DFT results

[DFT (PBEsol)] Mg adatom on Ir(111), adsorption only, no surface reaction (remark: the same calculation in r2SCAN+rVV10 missed its lab check): atomic binding energy to the surface, referenced to the atom in vacuum (positive if bound) = 2.82 eV
[DFT (PBEsol)] Nb adatom on Pt(111), adsorption only, no surface reaction (remark: the same calculation in r2SCAN+rVV10 missed its lab check; the program warned about an electronic state): atomic binding energy to the surface, referenced to the atom in vacuum (positive if bound) = 7.63 eV
[DFT (PBEsol)] a single Sb adatom on bare GaAs(110), unreacted with the surface (remark: the same calculation in r2SCAN+rVV10 missed its lab check): atomic binding energy to the surface, referenced to the atom in vacuum (positive if bound) = 2.22 eV
[r²SCAN+rVV10] Fe adatom on bare AlN(10-10), adsorption only, no surface reaction (remark: this method missed its lab check): atomic binding energy to the surface, referenced to the atom in vacuum (positive if bound) = 2.73 eV
[RPBE] isolated Fe atom on TiN(111) precovered with 1 ML of NH at the next-layer N positions, adsorption only, no surface reaction (remark: the same calculation in r2SCAN+rVV10 missed its lab check; rests on an intact structure that is metastable against reacting with the surface; an idealized termination): atomic binding energy to the surface, referenced to the atom in vacuum (positive if bound) = 2.32 eV
[HSE06+D3(BJ)//r²SCAN+rVV10] single Ru adatom on hydroxylated monoclinic HfO2(-111), with 2.3 terminal OH and 2.3 bridging OH per nm², adsorption only, no surface reaction (remark: the same calculation in r2SCAN+rVV10 missed its lab check; the intact adatom is only metastable): atomic binding energy to the surface, referenced to the atom in vacuum (positive if bound) = 2.47 eV
[RPBE] Mn adatom on bare RuO2(110), adsorption only, no surface reaction (remark: the same calculation in r2SCAN+rVV10 missed its lab check; the slab's magnetism may be an artefact): atomic binding energy to the surface, referenced to the atom in vacuum (positive if bound) = 3.15 eV